Computed values

[DFT (r2SCAN)] Cs2CuMnI5Cl (Fmm2, #42), parallel spins: net spin moment = 0.40 μB/atom
[DFT (PBEsol)] CaZn2Ga (R-3m, #166) (remark: without LO-TO splitting): highest-frequency Γ mode without LO–TO splitting = 211 cm^-1
[TASK] ZrSe3 (P2_1/m, #11), +2.25% [010]/[100] shear strain: calculated direct band gap = 1.309 eV
[PBEsol0] rhombohedral Lu6MoO12 (R-3, #148) (remark: without LO-TO splitting): highest-frequency Γ mode without LO–TO splitting = 812 cm^-1